formula; space group; functional; result
Ni5CuAl4; P4/mmm; PET-OMat-S (machine-learned potential); "elastic tensor component C44 116.6 GPa; polycrystalline Poisson's ratio ν (Hill average) 0.343"
Ta4Mo3; P6/mmm; PET-MAD-S 1.6 (machine-learned potential); wavenumber of the lowest-lying optical phonon at the Brillouin zone centre (negative if imaginary) 110.9 cm⁻¹